First-principles data

Task: estimate the derived from Eliashberg theory (on r²SCAN's linear response, with PBEsol's spin-orbit correction) result for TaNb2Te (P4/nmm) (spin-orbit: if heavy).
Answer: clean-limit depairing current density 43 MA/cm²

Q: What does derived from Eliashberg theory (on r²SCAN's linear response, with PBEsol's spin-orbit correction) give for BaRe3N6 (P-62m) (spin-orbit: if heavy)?
A: The clean-limit depairing current density is 0.00 MA/cm².

Task: estimate the derived from Eliashberg theory (on r²SCAN's linear response, with PBEsol's spin-orbit correction) result for W2MoTc (Fm-3m) (spin-orbit: if heavy).
Answer: clean-limit depairing current density 107 MA/cm²

Task: estimate the derived from Eliashberg theory (on r²SCAN's linear response, with PBEsol's spin-orbit correction) result for HfTi4N5 (I4/m) (spin-orbit: if heavy).
Answer: clean-limit depairing current density 199 MA/cm²

Q: What does derived from Eliashberg theory (on r²SCAN's linear response, with PBEsol's spin-orbit correction) give for Hf6InSb (Pm-3) (spin-orbit: if heavy)?
A: The clean-limit depairing current density is 37 MA/cm².